LT-GePtTi | DD-RSH-CAM with spin-orbit coupling | calculated band gap: 1.3 eV
Ag₃P₆Si₃Sn₂ in No. 217 | DFT (r2SCAN) | crystal density: 4.90 g/cc | energy above the lowest-energy combination of other phases: -50 meV/atom | atomization energy per atom: 3.70 eV per atom
Zr3BiN in Cmcm | DFT (r2SCAN) | V/N: 19 Å^3/atom
Mn2InCr3Se8 in R-3m | DFT (r2SCAN) | maximum phonon frequency ω_max at the Gamma point (no NAC): 274 cm-1 | fraction of the total IR intensity in the strongest line: 50 % | maximum IR mode intensity: 1203 km/mol per formula unit | volume-normalized sum of all IR mode intensities: 7.68 km/mol per Å³ | strongest IR peak wavenumber: 251 cm-1
Sc7P3 in P63mc | DFT (r2SCAN) (remark: the magnetic order is undecided) | maximum magnetic moment on an individual atom: 0.15 Bohr magnetons | spontaneous magnetization: 0.06 T | absolute spin polarisation at the Fermi level: 28 %
NiS₃Y₄ in No. 166 | DFT (r2SCAN) | V/N: 21 Å^3/atom
Ca₂O₇Ta₂ in No. 12 | a learned potential, harmonic, on a structure that the potential relaxed and DFT didn't | MLIP-predicted lowest ω_opt(Γ) (< 0 if imaginary): 69 cm-1 | highest zone-centre mode wavenumber from an ML force field neglecting LO/TO splitting: 914 cm-1 | lowest phonon frequency at cell-doubling wavevectors from a machine-learning potential (negative if imaginary): 43 cm-1 | frequency of the most unstable phonon mode with a machine-learned interatomic potential (negative, or 0 if all modes are stable): 0 cm-1 | highest phonon wavenumber calculated with a machine-learning force field: 976 cm-1 | first moment of the normalised phonon DOS from a machine-learned potential: 361 cm-1
LaN₆Ti₄ in No. 63 | DFT (r2SCAN) | V/N: 11 Å^3/atom
B₂La₃N₄ in No. 71 | DFT (r2SCAN) | modulus of elasticity in shear: 78.6 GPa | Young's modulus of elasticity: 199 GPa
BaIn₂Te₄ in No. 66 | r2SCAN+rVV10 | crystal density: 5.51 g/cc | energy above the lowest-energy combination of other phases: -56 meV/atom | atomization energy per atom: 3.46 eV per atom
AuGeTe in No. 31 | r2SCAN+D4 | V/N: 26 Å^3/atom
NTi₂Zn MAX phase, spin-orbit: if heavy | isotropic Eliashberg theory in r2SCAN | isotropic Eliashberg Tc (r2SCAN, SOC-corrected where applicable): 0.7 K
Ga₃O₇V in No. 160 | DFT (r2SCAN) | maximum directional lattice thermal conductivity at 300 K from the Boltzmann transport equation with r2SCAN: 4.24 W m-1 K-1
Se₇Sn₅ in No. 12 | r2SCAN+rVV10 | MFP below which phonons contribute 50% of κ_lat at 300 K (r²SCAN, BTE): 6.5 nm | relative weight of four-phonon processes in the scattering of heat-conducting phonons at 300 K (r2SCAN Boltzmann transport): 10.3 %
ZrSnO3 in R-3 | AMSET without the carriers' screening of phonons (r2SCAN's bands fitted to HSE06's, with spin-orbit coupling) | AMSET thermopower at 900 K for 10¹⁹ cm⁻³ hole doping: 337 uV/K | 1/τ_POP (holes, pure crystal, 900 K): 429.5 per ps | relative contribution of polar optical phonons to hole scattering in the pure crystal at 900 K: 94 %
Gd₂O₇Sn₂ in No. 227, (331) surface plane | DFT (r2SCAN) (remark: may be polar) | specific surface energy: 1.6 J/m2